Formula & Space group & System & Functional & Remark & Maximum zone-center phonon frequency (no LO-TO splitting) [cm-1] \\
\hline
Ni2AuAl & P4/mmm & on the lattice of Ni2AuGa & DFT (r2SCAN) & without LO-TO splitting & 269 \\
ordered LiBeP0.5As0.5 & P-6m2 & - & DFT-PBEsol & without LO-TO splitting & 662 \\
La2PdSi3 & Pmm2 & - & hybrid DFT (HSE06) & without LO-TO splitting & 410 \\
FeIrSi2 & P4/mmm & - & MACE-MPA-0 (machine-learned potential) & doubtful: it relaxed to a cell whose proportions differ from the given one's by over 8%; without LO-TO splitting & 318 \\
Cd2Mg3ZnO6 & P1 & - & DFT-PBEsol & without LO-TO splitting & 549 \\
ordered K0.5Rb0.5AlS2 & Pm & - & DFT (LDA) & without LO-TO splitting & 540 \\
Mo2SnS6 & P-3m1 & on the lattice of Hf2SnS6 & r2SCAN+rVV10 & without LO-TO splitting & 356 \\
Cr3MnAl2 & P4mm & - & DFT (r2SCAN) & without LO-TO splitting & 427 \\